Crystal	Space group	System	Functional	Remark	Result
a Si dangling bond (backed by three N) near the interface of Si3N4 on GaN(1-100)	-	5.0 Å into the amorphous Si3N4 from interface 2, total charge 0, reaction: Si• + H2 → Si-H + H	r2SCAN meta-GGA	one path at one site in one model; an end point may not be fully relaxed; the bonds that change differ from those named; not checked against measurements	reaction energy for infinitely separated reactants and products 0.90 eV
4H-SiC	-	silicon on the carbon site complexed with silicon on the carbon site, 4H polytype, charge +1, spin 1/2, on the hexagonal site of C and the hexagonal site of C, about Cs symmetry, nucleus: Si with 2 C at 1.81 Å and 2 Si at 2.17 Å, 2.17 Å from the atom with the most spin	HSE06 hybrid DFT	-	local spin population from Voronoi analysis 0.139 electrons; atomic s spin population ρs (PAW sphere) 0.004 electrons; net p-electron spin within the atom's projector augmented-wave sphere 0.073 electrons; d contribution to the site's PAW-sphere spin magnetisation 0.009 electrons
tetragonal ordered Ga0.5Al0.5Sb	P-4m2	substitutional iron impurity at the aluminum site, ordered alloy, chemical potentials referenced to the elemental phases	rev-vdW-DF2 with HSE06 band edges	not checked against measurements	formation energy for EF in the middle of the band gap 1.91 eV; lowest-formation-energy charge state at midgap -1 e
the aqueous cleavage of the Si-O bond of Si-OH at a corner of the cube Si8O12, whose other corners bear H (a cluster model of SiO2) by H3PO4	-	3 further explicit waters, etchant at 1 mol/L, associative path	PBE0-D3(BJ)/SMD//B3LYP-D4	this method missed its lab check; a structure keeps a stray imaginary mode; the vibrations don't confirm a saddle	activation free energy at 25 °C (largest rise from the reactants or any earlier minimum) 74.8 kJ mol⁻¹; log10 of the Eyring rate constant per bond (s⁻¹) at 25 °C and 1 M etchant -0.3
adsorbed COOH on Si–Ti-terminated C54-TiSi2(131) (lattice constants ordered a < b < c)	-	-	r2SCAN+rVV10//rev-vdW-DF2	the same calculation in rev-vdW-DF2 missed its lab check	ΔEf (vs. H2O(g), CH4(g), H2(g)) 0.78 eV
OH-terminated α-cristobalite SiO2(101) with 4.9 single Si-OH groups per nm²	-	band of the bend of OH bonded to Si (mixed with the Si-O stretch of O bonded to Mo and Si; 2 modes per cell) at the reacting site before the step O-Mo(NMe2)3* → O-MoH(NMe2)2* + MeN=CH2 (earlier: Mo(NMe2)4 binds at O-H and loses NMe2 as HNMe2), cell area 1.6 nm²	r2SCAN+rVV10	not checked against measurements	IR intensity per cell with the field normal to the surface 87 km/mol
the aqueous cleavage of the Si-Si bond of SiH2-SiH2 in the ring SiH2(SiH2)5 (a cluster model of amorphous silicon) by HF2⁻	-	3 further explicit waters, etchant at 1 mol/L, associative path	PBE0-D3(BJ)/SMD//B3LYP-D4	this method missed its lab check	activation free energy at 25 °C (largest rise from the reactants or any earlier minimum) 107.0 kJ mol⁻¹; log10 of the Eyring rate constant per bond (s⁻¹) at 25 °C and 1 M etchant -6.0
CH3CH(CH3)OH adsorbed on Si/Ti-terminated Ti5Si3(0001)	-	-	rev-vdW-DF2	the program warned about an electronic state	shortest O–Ti bond length between adsorbate and surface 2.12 Å; C–C bond distance in the adsorbate 1.51 Å; intra-adsorbate C–O bond length 1.48 Å
hexagonal La2O3	P-3m1	Sb on La's site, net spin 1 μB at charge +1 and 0 μB at charge 0	r2SCAN meta-GGA	one charge is never the lowest (negative U); this method missed its lab check	charge-state transition level (+/0) referenced to the VBM 1.16 eV; charge-state transition level (+/0) under the CBM 3.07 eV
a-Ta45C30N25	-	melt-quench model, fixed atomic positions	r2SCAN + Kubo-Greenwood on PBEsol geometries	this method missed its lab check on glasses; the true value may be far higher, owing to localization; some light atoms bonded to each other; a learned potential made the glass	ρ0 307 μΩ-cm
a-InGaO (In:Ga = 1:5)	-	In atom (bonded to 5 O; 3.31 Å from the defect) at an O vacancy (charge +2; the missing O was bonded to 3 Ga; nearest metals Ga at 1.6 Å, Ga at 2.4 Å, Ga at 3.1 Å, In at 3.3 Å and Ga at 3.6 Å)	HSE06 on r2SCAN geometries	such values missed their lab check, which had only other elements; a learned potential made the glass; includes a lasting rearrangement of the glass	¹¹⁵In C_Q -195 MHz
polar Pca2₁ HfO2 containing Y on 6.25% of cation sites together with compensating O-site vacancies on 1.56% of O sites	-	(111) thin film, in-plane biaxial strain -2%, one Hf30Y2O63 quasirandom supercell, homogeneous ferroelectric switching along the Pbcm path in which O²⁻ penetrates the cation planes	DFT (PBEsol)	not checked against measurements	energy barrier to polarisation reversal, ΔEb 152.4 meV per formula unit; energy of the switched state referenced to the as-built state, dopants staying on the same sites 8.7 meV per formula unit; spontaneous polarization Ps (half the switched charge along c) 66.2 μC cm⁻²
reaction Ni(EtCp)2* → Ni(cyclo[C(CHCH3)CHCHCHCH])(EtCp)* + H* on Al/Ni-terminated NiAl(110) precovered with 11.0 H per nm²	-	surface cell area 1.64 nm²	RPBE//rev-vdW-DF2	-	transition-state energy relative to the gas-phase reactant 1.70 eV; TS energy shift, covered minus clean surface, gas-referenced 0.30 eV
Nb	Im-3m	free-standing 1.17 nm thick (110) film, 5 atomic layers, with 6.4 N atoms/nm² adsorbed in an ordered layer on the top face, 300 K, current along [1-1-1]	PBEsol on rescaled r2SCAN geometries	not checked against measurements; functionals differ widely on its moments	ballistic Landauer conductance per unit width at μ − EF = -0.2 eV 16.1 G₀/nm; ballistic Landauer conductance per unit width at μ − EF = -0.1 eV 16.7 G₀/nm; ballistic Landauer conductance per unit width at μ − EF = +0.1 eV 15.5 G₀/nm; ballistic Landauer conductance per unit width at μ − EF = +0.2 eV 15.1 G₀/nm
melt-quenched amorphous InGaZnO4 (quench rate 3 K/ps)	-	O atom (bonded to 2 In and 1 Ga; 2.79 Å from the defect) at an O vacancy (charge 0; the missing O was bonded to 2 In and 1 Ga; nearest metals In at 1.4 Å, In at 2.3 Å, Ga at 2.4 Å, In at 3.1 Å and Zn at 3.2 Å)	r2SCAN meta-GGA	such values missed their lab check; a learned potential made the glass	¹⁷O NMR quadrupolar coupling parameter C_Q 5.13 MHz; EFG tensor asymmetry 0.20
ZnO	-	oxygen monovacancy complexed with a substitutional silicon impurity at the zinc site, net magnetization 1 μB (q = +3), 0 μB (q = +2)	r2SCAN meta-GGA	one charge is never the lowest (negative U); the pair isn't bound at some charges; such values missed their lab check	E(q = +3, Req of q = +2) − E(q = +3, Req of q = +3) 0.80 eV; SHR in charge state +3, from the geometry of charge state +2 48; effective phonon energy ħΩ in charge state +3, along the +3/+2 configuration coordinate 13 meV; E(q = +2, Req of q = +3) − E(q = +2, Req of q = +2) 0.82 eV; SHR in charge state +2, from the geometry of charge state +3 32; effective phonon energy ħΩ in charge state +2, along the +3/+2 configuration coordinate 21 meV
hydroxylated m-HfO2(-111) (2.3 terminal OH nm⁻², 2.3 bridging OH nm⁻²)	-	reaction O-ZrCl3* + H2O → O-ZrCl2(OH)* + HCl (co-reactant's ligand exchange; following O-H* + ZrCl4 → O-ZrCl3* + HCl; the grafted Zr is bonded to two O and one OH of the surface), 1.31 nm² supercell	r2SCAN+rVV10	-	d_Zr–O (newly formed bond, final state) 1.92 Å
gaseous MnS2	-	name: manganese disulfide	binary-encounter-Bethe (BEB) theory on G0W0 levels//ωB97X-D3(BJ)	not checked against measurements; spin-contaminated	total electron-impact ionization cross section Q_ion(10 eV) 0.0773 Å²; total electron-impact ionization cross section Q_ion(12 eV) 1.05 Å²; total electron-impact ionization cross section Q_ion(15 eV) 3.07 Å²; total electron-impact ionization cross section Q_ion(20 eV) 5.76 Å²; total electron-impact ionization cross section Q_ion(30 eV) 9.10 Å²; total electron-impact ionization cross section Q_ion(50 eV) 11.3 Å²
a-InGaO (In:Ga = 3:1)	-	In atom (bonded to 7 O; to 6 O without the defect; 2.42 Å from the defect) at interstitial H (charge -1; as a hydroxyl; nearest metals In at 2.4 Å, Ga at 2.6 Å, In at 2.6 Å, In at 2.7 Å and In at 2.8 Å)	r2SCAN meta-GGA	such values missed their lab check, which had only other elements; a learned potential made the glass; it may ionize in a larger cell; metals trap two of the electrons, and in HSE06 such forms are almost never as stable as charge +1	¹¹⁵In C_Q 104 MHz; EFG tensor asymmetry 0.38
reaction Al(acac)I2* → AlI2* + acac* on Al/Cu-terminated η2-CuAl(001) (axes b < c < a)	-	acac: acetylacetonate	rev-vdW-DF2	this method missed its lab check	activation energy (Ea) relative to the adsorbed reactant state 0.81 eV; transition-state energy relative to the gas-phase reactant -1.56 eV
amorphous In-Ga-Zn oxide (In:Ga:Zn = 1:2:1)	-	99 O atoms, defect-free, quenched sample 7	r2SCAN with semicore states	such values missed their lab check; a learned potential made the glass	absolute oxygen-17 quadrupolar coupling C_Q averaged over all oxygen atoms 4.08 MHz; average absolute ¹⁷O NQCC (C_Q) across the 58 sites bonded to 3 metal cations 5.14 MHz; average absolute ¹⁷O NQCC (C_Q) across the 40 sites bonded to 4 metal cations 2.59 MHz
wet chemical oxidation of the Ge-Si bond in SiGe (cluster model GeH2(OH)-SiH3) by ClO⁻ in water	-	with 3 extra water molecules treated explicitly, 1 mol L⁻¹ etchant, oxidation via a multistep mechanism	DLPNO-CCSD(T)/CBS//B3LYP-D4 plus ωB97M-V/SMD solvation	this method missed its lab check; no saddle was found, so a constrained structure stands in for it	ΔG‡(TS1) vs. separated reactants (Ge–O formation, 25 °C) 42.8 kJ mol⁻¹
cubic ordered Ga0.25Al0.75P	P-43m	oxygen interstitial defect, chemically ordered alloy	DD-RSH-CAM	a lower state may be missing; this method missed its lab check	charge-state transition level (0/2-) referenced to the VBM 1.78 eV; charge-state transition level (0/2-) under the CBM 0.68 eV
bare monoclinic ZrO2(-111)	-	surface Zr atom (bonded to 6 O, and to C of the adsorbate; 0.8 Å below the adsorbate-free surface's top heavy atom) beside intact adsorbed InMe3, coverage 0.75 per nm²	PBEsol ΔSCF on r2SCAN+rVV10 geometries	its lab check passed, but had no case like this; its calibration, in a metal, may not carry over; less sure for a transition metal in a compound	Zr 3d5/2 core-level binding energy (CLBE, from the surface's pre-adsorption vacuum level, aligned to one measured peak) 186.45 eV